Simulation summary

1. KxNa1−xNbO3 (x = 0.5)/LaxBi1−xScO3 (x = 0.5) heterojunction, coherently strained to (001)-oriented K0.5Na0.5NbO3: a dielectric-dependent hybrid + SOC (remark: this method failed a lab check: barrier for electrons) conduction band discontinuity ΔEc (positive if higher in La0.5Bi0.5ScO3) 1.613 eV
2. β-AlIn0.25Ga0.75O3/β-In0.25Ga1.75O3 on β-Ga2O3(010): a dielectric-dependent hybrid + SOC conduction band discontinuity ΔEc (positive if higher in β-In0.25Ga1.75O3) -0.858 eV, calculated band gap Eg of β-AlIn0.25Ga0.75O3 5.733 eV, calculated band gap Eg of β-In0.25Ga1.75O3 4.846 eV
3. ZnxCd1−xS (x = 0.5625)/ZnSe heterojunction, coherently strained to (001)-oriented ZnSe: HSE06 + SOC conduction band discontinuity ΔEc (positive if higher in ZnSe) 0.318 eV, valence band discontinuity ΔEv (positive if higher in Zn0.5625Cd0.4375S) -0.596 eV, calculated band gap Eg of Zn0.5625Cd0.4375S 2.601 eV, calculated band gap Eg of ZnSe 2.323 eV
4. LaxY1−xScO3 (x = 0.5)/Ba0.5Sr0.5Zr0.5Ge0.5O3 heterojunction, coherently strained to (001)-oriented La0.5Y0.5ScO3: a dielectric-dependent hybrid + SOC (remark: this method failed a lab check: barrier for electrons) conduction band discontinuity ΔEc (positive if higher in Ba0.5Sr0.5Zr0.5Ge0.5O3) -0.315 eV